Calculated properties

Calculations on the etch step (*Si)SiF3 + HF(g) + HF(g) → *SiH + HF(g) + SiF4(g) (HF breaking the last Si-Si back bond, with a second HF as the proton's relay; once the site has reacted with 2 HF) on Si(111) covered by 1 ML H (one per top Si atom) (1.15 nm² cell) with r2SCAN+rVV10 (remark: the relay never takes the proton) yield a zero-point correction to the activation barrier (from the adsorbed state) of -0.15 eV and a zero-point correction to the transition-state energy (relative to the separated reactants) of 0.00 eV. Calculations on the reaction O-Si(NMe2)3* + H2O → O-Si(NMe2)2(OH)* + HNMe2 (co-reactant's ligand exchange; following O-H* + Si(NMe2)4 → O-Si(NMe2)3* + HNMe2; the grafted Si is bonded to one O of the surface) on α-cristobalite SiO2(101) with 4.9 single silanols per nm² (1.63 nm² cell) with r2SCAN+rVV10 yield a zero-point correction to the activation barrier (from the adsorbed state) of 0.00 eV, a zero-point correction to the transition-state energy (relative to the separated reactants) of 0.10 eV, a zero-point correction to the adsorption energy before reaction of 0.10 eV and a zero-point correction to the reaction energy (from the separated reactants to the separated products) of 0.08 eV.